Within ωB97M-V//ωB97X-D3(BJ), the gas-phase dissociation WO2H2⁺ → WO2H⁺ + H (remark: not checked against measurements) is found to have a reaction energy for dissociation at 0 K of 0.80 eV.
the gas-phase dissociation GeMe2(vinyl)⁺ → GeMe(vinyl)⁺ + CH3 was studied in ωB97M-V//ωB97X-D3(BJ) (remark: not checked against measurements), where its reaction energy for dissociation at 0 K equals 3.60 eV.
Within ωB97M-V//ωB97X-D3(BJ), the gas-phase dissociation SiH(OMe)2⁺ → SiH(OMe) + OCH3⁺ (rearranged) (remark: not checked against measurements) is found to have a reaction energy for dissociation at 0 K of 4.08 eV.
Within ωB97M-V//ωB97X-D3(BJ), the O⁻ + AsBr dissociation channel of isolated AsOBr⁻ (remark: not checked against measurements) is found to have a reaction energy for dissociation at 0 K of 5.41 eV.
Within ωB97M-V//ωB97X-D3(BJ), the gas-phase dissociation TeCl(OMe)⁻ → TeCl + OCH3⁻ (remark: not checked against measurements) is found to have a reaction energy for dissociation at 0 K of 2.63 eV.
Within ωB97M-V//ωB97X-D3(BJ), the gas-phase dissociation TaF4(OtBu)⁻ → TaF3(OtBu) + F⁻ (remark: not checked against measurements) is found to have a reaction energy for dissociation at 0 K of 3.45 eV.
Within ωB97M-V//ωB97X-D3(BJ), loss of CO from gas-phase Ni(CO)₂(OH₂)⁺ to form Ni(CO)(OH₂)⁺ (remark: not checked against measurements; unsure, as CCSD(T) disagrees; the double hybrid and the other functionals disagree) is found to have a reaction energy for dissociation at 0 K of 0.91 eV.
Within ωB97M-V//ωB97X-D3(BJ), the fragmentation of gas-phase SiH₂(PH₃)⁺ to PH₃⁺ and neutral SiH₂ (remark: not checked against measurements) is found to have a reaction energy for dissociation at 0 K of 3.29 eV.
the gas-phase dissociation CCl3I⁺ (in loosely held pieces) → CCl3 + I⁺ was studied in ωB97M-V//ωB97X-D3(BJ) (remark: not checked against measurements), where its reaction energy for dissociation at 0 K equals 2.59 eV.
the gas-phase dissociation Ni(CO)3(PMe3)⁺ → Ni(CO)2(PMe3)⁺ + CO was studied in ωB97M-V//ωB97X-D3(BJ) (remark: not checked against measurements; far from the other functionals; the double hybrid and the other functionals disagree), where its reaction energy for dissociation at 0 K equals 0.71 eV.
the RuFCl₂ + F⁺ dissociation channel of isolated RuF₂Cl₂⁺ was studied in ωB97M-V//ωB97X-D3(BJ) (remark: not checked against measurements), where its reaction energy for dissociation at 0 K equals 10.19 eV.
the gas-phase dissociation NiH(dmap)⁺ → Ni(dmap)⁺ + H (dmap: 1-dimethylamino-2-propoxo) was studied in ωB97M-V//ωB97X-D3(BJ) (remark: not checked against measurements), where its reaction energy for dissociation at 0 K equals 1.24 eV.
Within ωB97M-V//ωB97X-D3(BJ), the GeCl₂Br⁻ + Br dissociation channel of isolated GeCl₂Br₂⁻ (remark: not checked against measurements) is found to have a reaction energy for dissociation at 0 K of 1.36 eV.
the NO + H⁺ dissociation channel of isolated HNO⁺ was studied in ωB97M-V//ωB97X-D3(BJ) (remark: not checked against measurements), where its reaction energy for dissociation at 0 K equals 5.33 eV.
the gas-phase dissociation AlCl(OH)⁺ → Al(OH) + Cl⁺ was studied in ωB97M-V//ωB97X-D3(BJ) (remark: not checked against measurements), where its reaction energy for dissociation at 0 K equals 8.37 eV.
the gas-phase dissociation WF6(PMe3)⁺ (in loosely held pieces) → WF6⁺ + PMe3 was studied in ωB97M-V//ωB97X-D3(BJ) (remark: not checked against measurements), where its reaction energy for dissociation at 0 K equals 7.21 eV.